Calculated properties

- surface-chlorinated (-111)-oriented monoclinic HfO2 carrying 2.3 terminally bound and 6.9 bridge-bonded Cl per nm², tetrakis(ethylmethylamido)hafnium adsorbed, in-plane cell area 1.31 nm²: r2SCAN+rVV10 (remark: includes the strain of a crowded layer) shortest distance from the molecule's H to the surface's Cl 2.73 Å, net Bader charge of the adsorbed molecule 0.04 e
- Si(100)-(2×1):Cl with one Cl per dimer atom, (cyclopentadienyl)tris(dimethylamido)hafnium adsorbed, in-plane cell area 1.18 nm²: r2SCAN+rVV10 (remark: an electron probably moves on adsorption) shortest distance from the molecule's H to the surface's Cl 2.81 Å